Formula  Space group  Case  Theory  Shortest B–Se bond length, q = +1 [Å]  off-centre displacement of the B atom at charge +1 [Å]  Shortest B–Se bond length, q = -1 [Å]  off-centre displacement of the B atom at charge -1 [Å]
ordered Mg0.125Zn0.875Se  F-43m  B replacing Zn, an ordered alloy, on the 24g site with 4 Se neighbours at a mean 2.46 Å  DD-RSH-CAM  2.10  0.01  2.06  1.27